DFT results

According to DFT-r2SCAN, a Ti atom occupying a Hf lattice site neighboring an O self-interstitial in m-hafnium oxide (charge +2, C1 symmetry, local vibrational mode: the only one) (remark: its lab check passed, but had no case like this; may lie within the host's longitudinal optical band) has a harmonic frequency of 852 cm^-1 and a harmonic wavenumber after ¹⁶O → ¹⁸O isotopic substitution of the defect's oxygen of 829 cm^-1. According to r2SCAN+rVV10, a t-HfO₂ (101) slab in vacuum (P42/nmc, 6 cation layers) (Dy in the cation layer nearest the surface, 2 Dy-for-Hf substitution and 1 missing O per 45 Å² cell, nothing adsorbed, axes of the 3.6 × 3.6 × 5.2 Å cell) (remark: not checked against measurements; the doped film is only metastable) has a solution energy (taking up bixbyite Dy2O3 and giving off monoclinic HfO2) of -0.875 eV per Dy and a doping-induced change in the vacuum level difference (dopant-side surface minus opposite surface) of -0.08 eV. At the ωB97M-V/SMD//B3LYP-D4 level, the first transition state in the aqueous oxidation of the Si-Si bond of Si(OH)3-SiH3 (a cluster model of silicon) by HO2⁻ (4 further explicit waters, etchant at 1 mol/L, multistep oxidation; at this point: Si-O forms) shows a Wiberg bond index (WBI) for the Si-Si bond to the departing group of 0.90, an IAO charge on the central Si atom of 1.51 e, an IAO charge q(Si) of the leaving atom of 0.31 e and a Si-O Wiberg bond order (forming bond) of 0.16. At the rev-vdW-DF2 on r2SCAN+rVV10 geometries level, the reaction Si-CH3 + H2O → Si-OH + CH4 of one molecule with one Si-CH3 bond in organosilicate glass (SiCOH) with two methyl groups to three Si (modelled as Si27C18O45H54) (at one 1.83 Å bond picked for a low transition state, with the attacked Si bonded to 3 O and 1 C, and the leaving C to 3 H and 1 Si at angles of 111°, 111° and 111° to the bond) (remark: the same calculation in r2SCAN+rVV10 missed its lab check on reaction energies; the glass is a bond-switching model) shows a ΔE_r (free gas + empty glass → reacted glass + free gaseous byproduct, < 0 if favorable) of -1.02 eV. At the ωB97M-V/SMD//B3LYP-D4 level, the aqueous oxidation of the Si-Si bond of SiH2(OH)-SiH2F (a cluster model of silicon) by HO2⁻ (3 further explicit waters, etchant at 1 mol/L, multistep oxidation) (remark: this method missed its lab check) shows an E_el(reactant complex) − E_el(separated reactants) of -78.3 kJ/mol, an E_elec rel. to isolated reactants (TS1, Si-O formation, 2 × H transfer) of -49.0 kJ/mol, an electronic energy of the intermediate relative to the separated reactants (with the bond whole) of -106.8 kJ/mol, an electronic energy of the second transition state relative to the separated reactants (Si-O forms, Si-Si breaks, O-O breaks and 3 H transfers) of -72.6 kJ/mol and a product complex (PC) electronic energy relative to infinitely separated reactants of -677.9 kJ/mol. At the RPBE//rev-vdW-DF2 level, CCHCCHCH(C)O on the (101̄5) surface of ruthenium (remark: the same calculation in rev-vdW-DF2 missed its lab check) shows a formation energy relative to CH₄(g), H₂O(g) and H₂(g) of 8.62 eV. At the ωB97M-V//ωB97X-D3(BJ) level, gaseous BCl2 (name: boron dichloride) shows a B 2p character of the vertically ionized orbital of 32 %, a B 2s character of the vertically ionized orbital of 29 %, a Cl 3p character of the vertically ionized orbital of 29 %, a contribution from outside the free atoms' occupied shells to the orbital emptied by vertical ionisation of 10 % and an rms radius of the hole orbital for vertical ionization of 1.6 Å. According to RPBE//r2SCAN+rVV10, the reaction C6H13S* → C6H13* + S* at a full inhibitor layer of hexanethiol (bound by HexSH → C6H13S* + ½ H2; 6.1 per nm²) on clean W(110) (in-plane cell area 1.48 nm²) (remark: r2SCAN+rVV10 missed its lab check on layers' densities and losses; the products may lie far above their lowest places; the reference surface relaxed to a lower form) has a reaction energy with products adsorbed of 0.31 eV. At the ωB97X-D3(BJ) level, gaseous Cu(vtms)⁻ (singlet, in loosely held pieces, anion of: (vinyltrimethylsilane)copper) shows a Cu Hirshfeld charge of -0.80 e. According to RPBE at r2SCAN's lattice, antisite Si on the Hf sublattice neighboring a H interstitial defect in hafnium silicate [I4₁/amd, tetragonal] (charge state +1, C1 symmetry) has a hydrogen–oxygen bond distance in the defect center of 1.011 Å and a H···A distance (A = nearest acceptor faced by the defect H, here O) of 1.665 Å. At the transition-state theory on RPBE//r2SCAN+rVV10 level, the reaction O-H* + O-Si(SiCl3)Cl2* → (O)2Si(SiCl3)Cl* + HCl (later ligand exchange; following O-H* + Si2Cl6 → O-Si(SiCl3)Cl2* + HCl; the grafted Si is bonded to one O of the surface; SiCl3 = trichlorosilyl) on Si(100) (2×1) dimer surface, one OH and one H per dimer, OH on the same-side atom of successive dimers (in-plane supercell area 1.18 nm²) (remark: r2SCAN+rVV10 missed its lab check on barriers; may be largely strain) shows a log₁₀ of the first-order rate constant for barrier crossing at 100 °C, in s⁻¹ of -9.2, a log₁₀ of the first-order rate constant for barrier crossing at 200 °C, in s⁻¹ of -4.9, a log₁₀ of the first-order rate constant for barrier crossing at 300 °C, in s⁻¹ of -2.1 and a log₁₀ of the first-order rate constant for barrier crossing at 400 °C, in s⁻¹ of -0.1. At the DFT-r2SCAN level, the N-P pair (interstitial N and P on Cu's site) in copper [Fm3̄m, cubic] (108-site supercell, pair distance 1.67 Å, no shared host neighbors, N coordinated to 4 Cu) shows an off-centre shift of phosphorus relative to its lattice site of 0.56 Å. At the harmonic transition-state theory on r2SCAN+rVV10//rev-vdW-DF2 level, the reaction Rh(C2H4)2(Cp)* → Rh(cyclo[CCHCHCHCH])(C2H4)2* + H* on Al/Rh-terminated RhAl(110) (remark: the same calculation in rev-vdW-DF2 missed its lab check on barriers) shows a base-10 logarithm of the forward reaction rate constant in s⁻¹ at 200 °C of 8.9, a base-10 logarithm of the forward reaction rate constant in s⁻¹ at 300 °C of 9.5, a base-10 logarithm of the forward reaction rate constant in s⁻¹ at 400 °C of 9.9, a log10 of the reverse rate constant in s⁻¹ at 300 °C, per site at unit coverages of -2.9 and a log10 of the reactive sticking coefficient at 300 °C of -0.2. According to r2SCAN+rVV10, GaN(0001), with OH on three in four of the top Ga atoms and H2O on the rest, after adsorbing 7.6 HCl per nm² (1.05 nm² cell) (remark: a rebuilt layer, which a real surface needn't reach; the polar slab has an unscreened field; the starting surface has a lower form) has a mean q_Bader(Ga) before modification, lifted surface Ga bonded to 1 added Cl atoms of 1.74 e and a Bader charge after modification (mean), lifted surface Ga bonded to 1 added Cl of 1.95 e. According to rev-vdW-DF2, atomic O coadsorbed with 8.9 preadsorbed Cl atoms per nm² on Mo(110) (slab cell with a surface area of 1.12 nm²) (remark: this method missed its lab check on clean surfaces; the layer rearranges into a higher form than its reference, and a lower one may exist) has an energy of formation from H₂O(g) and H₂(g) of -0.97 eV and a coverage-induced change in adsorption energy from the clean surface (positive if weaker) of 0.86 eV. According to transition-state theory on rev-vdW-DF2//r2SCAN+rVV10, the reaction [C4H10O3Si]H* + Ru(EtCp)2 → [C4H10O3Si]Ru(EtCp)* + EtCpH (Ru(EtCp)2 = bis(ethylcyclopentadienyl)ruthenium) at a full inhibitor layer of butyltrihydroxysilane (bound by Si(nBu)(OH)3 → SiC4H11O3* + H*; 2.8 per nm²), less one molecule per cell, on model SiOCH: methylated a-SiO₂, 2.8 Si-CH₃ nm⁻², 1.4 OH nm⁻² (1.45 nm² slab cell, gas phase at 10 Pa) (remark: not checked against measurements; an unconfirmed saddle; one patch of a glass that a learned potential made; the separated products may be too high; the slab may have a lower form; with estimated vibrations) has a log10 of net reaction events per site per second at 150 °C, disregarding competing reactions of -16.4, a log10 of net reaction events per site per second at 250 °C, disregarding competing reactions of -12.4 and a log10 of net reaction events per site per second at 350 °C, disregarding competing reactions of -9.9. According to transition-state theory with Eckart tunneling on ωB97M-V//ωB97X-D3(BJ), the homogeneous gas reaction in which Co(CH₂CHCH₂)(CO)₂ oxidatively adds HCl to afford CoH(CH₂CHCH₂)Cl(CO)₂ (remark: this method missed its lab check on rates; may be far slower at low pressure) has a log10(k_∞/k_coll) at 100 °C of -9.1, a log10(k_∞/k_coll) at 200 °C of -8.1, a log10(k_∞/k_coll) at 300 °C of -7.4 and a log10(k_∞/k_coll) at 400 °C of -6.8. At the B2GP-PLYP-D3(BJ)//ωB97X-D3(BJ) level, the reaction RhF₆(g) + e⁻ → RhF₅⁺(g) + F(g) + 2e⁻ (remark: not checked against measurements) shows a minimum energy thermochemically required for the reaction at 0 K of 14.75 eV. At the DFT-r2SCAN level, amorphous gallium zinc oxide (2:1 Ga:Zn) with one O replaced by N (O site, first coordination shell in the undefected structure: 3 Ga at 1.89, 1.93, 1.96 Å) (remark: a learned potential made the glass; not checked against measurements, and a related check on crystals missed; a single hole may be bound too weakly; one site in one model; includes a lasting rearrangement of the glass) shows a (1+/0) defect level below the bottom of the conduction band of 1.17 eV, a (0/1-) defect level below the bottom of the conduction band of 1.29 eV, a (1+/0) defect level above the top of the valence band of 0.38 eV and a (0/1-) defect level above the top of the valence band of 0.26 eV. According to DFT-r2SCAN, an Al self-interstitial in platinum dialuminide [Fm3̄m, cubic] (remark: not checked against measurements) has an activation volume for migration of 2.6 Å3, a ν_0 (Vineyard) of 15 THz and a magnitude of the imaginary frequency at the saddle point of 2.3 THz. According to r2SCAN+rVV10, c-CeO₂(100) (fluorite, Fm-3m, free-standing slab, 6 cation layers) (clean surface) (remark: not checked against measurements) has a diagonal component of the surface stress tensor along the 5.43 Å cell edge (tension positive) of 1.44 N/m, a tension-positive surface stress at right angles to the cell's 5.43 Å side of 1.44 N/m and an absolute off-diagonal component of the surface stress tensor, with one axis along the 5.43 Å cell edge of 4.10 N/m. At the harmonic transition-state theory on rev-vdW-DF2 level, the elementary step CH₃NC* → CH₂NC* + H* on the Ni-terminated (100) surface of δ-Ni₂Si (axes b < a < c) (remark: this method missed its lab check on barriers) shows a base-10 logarithm of the forward reaction rate constant in s⁻¹ at 200 °C of 3.4, a base-10 logarithm of the forward reaction rate constant in s⁻¹ at 300 °C of 5.0, a base-10 logarithm of the forward reaction rate constant in s⁻¹ at 400 °C of 6.1 and a log10 of the reverse rate constant in s⁻¹ at 300 °C, per site at unit coverages of 9.2. At the r2SCAN ΔSCF on r2SCAN+rVV10 geometries level, a surface O atom (bonded to 3 Zn, and to Al of the adsorbate; 1.6 Å below the adsorbate-free surface's top heavy atom) beside reacted AlEt3 (split into C4H10Al (on O) and C2H5 (on Ga)) on bare non-crystalline InGaZnO₄ (θ = 0.86 nm⁻²) (remark: its lab check passed, but had no case like this; one small patch, and a learned potential made the glass; other products may be lower) shows an E_B(O 1s) (adsorbate-free surface E_vac = 0, calibrated to one experimental line) of 536.84 eV, a binding energy offset of the oxygen 1s photoemission peak from the substrate's own peak of 0.80 eV, an O 1s XPS shift due to initial-state effects, measured from the substrate's own peak of 0.57 eV and an O 1s core-level shift from the substrate line (final-state part only) of 0.23 eV. According to r2SCAN-D4//ωB97X-D3(BJ), gaseous Mo(C2H4)(CO)2⁻ (doublet, anion of: dicarbonyl(ethylene)molybdenum) has a change in electronic energy from doublet to quartet of 0.29 eV. According to RPBE-D3//r2SCAN+rVV10, BF₃ adsorbed on amorphous Al₂O₃ with 7.2 F per nm² (0.90 intact molecules per nm²) (remark: not checked against measurements; one small patch, and a learned potential made the glass; the surface is metastable, as it has a lower form; a bond of the surface opens) has an adsorption energy, defined as E(adsorbate/surface) − E(surface) − E(free adsorbate) of -1.02 eV. According to r2SCAN-D4//ωB97X-D3(BJ), the gas-phase DEA reaction TiF(NH₂) + e⁻ → Ti(NH₂) + F⁻ (remark: not checked against measurements) has a minimum energy thermochemically required for the reaction at 0 K of 3.24 eV. At the B3LYP-D4/C-PCM level, the aqueous oxidation of the Si-H bond of SiF3-H by peracetic acid (3 further explicit waters, etchant at 1 mol/L, multistep oxidation) (remark: this method missed its lab check; B3LYP-D4 and ωB97M-V disagree, so the saddle may be misplaced) shows a Gibbs free energy increase at 25 °C between the two points that define the ωB97M-V barrier of 43.1 kJ/mol. At the rev-vdW-DF2 level, TiBr₄ on the Si/Ti-terminated C54 TiSi₂(131) surface (a < b < c setting) (remark: this method missed its lab check on binding energies; some starts fell apart, so it may be short-lived) shows a Gibbs free energy change on adsorption (harmonic) at 200 °C and 10 Pa of -2.19 eV, a Gibbs free energy change on adsorption (harmonic) at 300 °C and 10 Pa of -1.92 eV and a Gibbs free energy change on adsorption (harmonic) at 400 °C and 10 Pa of -1.65 eV. At the LAK on r2SCAN geometries level, an O atom (bonded to 4 In; 3.64 Å from the defect) at interstitial H (charge -1; as a hydroxyl; nearest metals In at 2.4 Å, In at 2.6 Å, In at 2.6 Å, In at 2.9 Å and In at 3.0 Å) in indium zinc oxide (amorphous, 5 In per 1 Zn) (remark: such values missed their lab check; a learned potential made the glass; it may ionize in a larger cell; metals trap two of the electrons, and in HSE06 such forms are almost never as stable as charge +1; includes a lasting rearrangement of the glass; the sign means little, as η is near 1) shows a C_Q(¹⁷O) of 2.34 MHz. According to TASK, near-interface oxygen vacancy in a-Al₂O₃/a-InGa₃Zn₂O₈ (distance to interface 1 = 5.2 Å, in a-Al₂O₃, Al coordination number 4) (remark: one site in one model; a lower structure may be missing; the same calculation in HSE06 missed its lab check) has an effective correlation energy U_eff at charge state +1 of 0.19 eV. At the DD-PBE0 on HSE06 geometries level, a Si atom occupying a Zr lattice site in m-zirconia (charge +1, spin 1/2, about C1 symmetry, nucleus: O with 3 Zr at 2.07 to 2.18 Å and 1 O at 2.38 Å, 2.38 Å from the atom with the most spin) shows a ¹⁷O A_iso of -32.2 MHz, an anisotropic ¹⁷O hyperfine coupling constant b (A∥ = a + 2b) of -28.1 MHz, a ¹⁷O quadrupole coupling constant of -2.28 MHz and an atomic spin population (Voronoi partitioning) of 0.169 electrons. According to RPBE-D3//r2SCAN+rVV10, acetic acid adsorbed on AlN(0001), with NH2 on three in four of the top Al atoms and NH3 on the rest (coverage 1.00 per nm², intact) (remark: not checked against measurements; the slab has an unscreened polarization field; at best metastable, as a reacted form is lower in r2SCAN+rVV10) has an adsorption energy, defined as E(adsorbate/surface) − E(surface) − E(free adsorbate) of -0.57 eV.